Computed values

Na$_2$CdF$_4$ (sodium cadmium fluoride) (space group Cmmm) by r2SCAN → formation energy from the elements -2.69 eV/atom
LaHf$_3$N$_5$ (lanthanum hafnium nitride) (space group Cmcm) by PBE → formation energy from the elements -1.61 eV/atom
Sc2Ta3N5 (space group P-6m2) by r2SCAN → formation energy from the elements -1.76 eV/atom
LiTiCo$_2$H$_6$ (lithium titanium cobalt hydride) (space group Fm$\bar{3}$m) by r2SCAN → formation energy from the elements -0.21 eV/atom